First-principles data

Q: What does r2SCAN+rVV10 give for hexagonal ZnO(0001)A on top of hexagonal WSe2(0001)?
A: The work of separation is 0.545 J/m², the shortest distance across is 2.76 Å and the interface dipole is 0.547 eV.

Q: What does r2SCAN+rVV10 give for cubic SrO(100) on top of rhombohedral RbHoS2(10-14)?
A: The work of separation is 0.583 J/m², the shortest distance across is 2.16 Å and the interface dipole is -1.22 eV.

Q: What does r2SCAN+rVV10 give for orthorhombic CaZrO3(010) on top of hexagonal CuScO2(11-20)?
A: The work of separation is 1.80 J/m², the shortest distance across is 2.08 Å and the interface dipole is 0.0800 eV.

Task: estimate the r2SCAN+rVV10 with HSE06 band edges result for P4/nmm PrSF(001) on P4/nmm NdSF(001) (remark: 4f levels left out).
Answer: valence offset (film less substrate) -0.123 eV and conduction offset (film less substrate) -0.0994 eV

Q: What does PBEsol give for Au3Ca4Pb in P4/mmm, #123?
A: The bulk modulus is 52 GPa.

Q: What does r2SCAN+rVV10 with HSE06 band edges give for P42/mnm RuO2(100) on Pmc21 AlGaN2(100) [wurtzite (11-20)] (remark: this method failed a lab check: a barrier's change between two metals on one substrate)?
A: The electron barrier is 2.73 eV and the hole barrier is 1.66 eV.

Q: What does r2SCAN+rVV10 give for cubic BaO(100) on top of trigonal Cs2PtC2(11-20)?
A: The work of separation is 0.432 J/m², the shortest distance across is 3.07 Å and the interface dipole is 0.163 eV.

Task: estimate the r2SCAN+rVV10 result for cubic CoAl(100) on top of cubic LaP(100).
Answer: shortest distance across 2.14 Å and interface dipole 0.661 eV

Q: What does r2SCAN+rVV10 with HSE06 band edges give for cubic BaF2(111) grown on trigonal BaMg2As2(0001)?
A: The valence offset (film less substrate) is -6.18 eV and the conduction offset (film less substrate) is 1.08 eV.

Q: What does r2SCAN+rVV10 give for W(110)/Al-terminated Ti2AlC(0001) (211 MAX type)?
A: The work of separation is 4.80 J/m², the work of adhesion (at most twice the metal's surface energy) is 4.80 J/m², the contact angle is 76.9 degrees and the spacing is 2.13 Å.

Q: What does r2SCAN+rVV10 with HSE06 band edges give for orthorhombic SnS(100) grown on hexagonal MoTe2(0001)?
A: The valence offset (film less substrate) is 0.364 eV and the conduction offset (film less substrate) is 0.384 eV.

Q: What does r2SCAN give for Nb2BS in P63/mmc?
A: The formation energy is -1.0 eV/atom.

Task: estimate the r2SCAN+rVV10 result for TiW2C in P4/nmm (partner: MgO(001)).
Answer: work of adhesion to MgO(001) by r2SCAN+rVV10 2.60 J/m²

Task: estimate the r2SCAN+rVV10 with HSE06 band edges result for tetragonal MgF2(110) grown on tetragonal ZnF2(100), coincidence cell 4.
Answer: valence offset (film less substrate) -0.924 eV and conduction offset (film less substrate) 2.55 eV

Q: What does HSE06 with spin–orbit coupling give for the SiGe (96.875% Ge)/GaAsSb (25% Sb) heterojunction, pseudomorphic on In0.125Ga0.875As(110) (remark: this method failed a lab check: barrier for electrons)?
A: The electron barrier from the first layer into the second is 0.113 eV.

Q: What does r2SCAN with HSE06 band edges give for Ti5Ge3/CdSe(0001) (remark: this method failed a lab check: a barrier's change between two contacts on one III–V crystal; this method failed a lab check: a barrier's change between two nitrides or other such compounds on Si or Ge)?
A: The electron barrier is -0.691 eV and the hole barrier is 2.11 eV.

Task: estimate the r2SCAN with HSE06 band edges result for the a-SiO2/Au interface (remark: a learned potential made the glass; doubtful).
Answer: hole barrier 4.34 eV

Q: What does r2SCAN+rVV10 with HSE06 band edges give for P42/mnm IrO2(101) on R-3c LaAlO3(10-11), fit 3 (remark: this method failed a lab check: a barrier's change between two metals on one substrate)?
A: The electron barrier is 1.36 eV and the hole barrier is 3.88 eV.

Q: What does r2SCAN give for Ga4Hf8N in P4/mmm, #123?
A: The formation energy is -0.6 eV/atom.

Task: estimate the r2SCAN result for BeP2Zn2 in I4_1/amd, #141.
Answer: theoretical least direct gap 1.10 eV

Task: estimate the r2SCAN result for CdInO6Sn2 in R3, #146.
Answer: strain at the best simple match to SrTiO3(111) that keeps its symmetry 0.4 %

Q: What does r2SCAN+rVV10 with HSE06 band edges give for P-1 HfZrO4(001) [baddeleyite (001)] on Pnma Sr2Sn(100)?
A: The valence offset (film less substrate) is -4.54 eV and the conduction offset (film less substrate) is 0.297 eV.

Q: What does r2SCAN+rVV10 with HSE06 band edges give for cubic Fe(110) on top of triclinic Fe3Al2Si3(001) (remark: this method failed a lab check: a barrier's change between two metals on one substrate)?
A: The electron barrier is 0.816 eV and the hole barrier is 0.188 eV.

Task: estimate the r2SCAN+rVV10 with HSE06 band edges result for cubic CaO(100) grown on rhombohedral B(11-20).
Answer: valence offset (film less substrate) -3.72 eV and conduction offset (film less substrate) -0.465 eV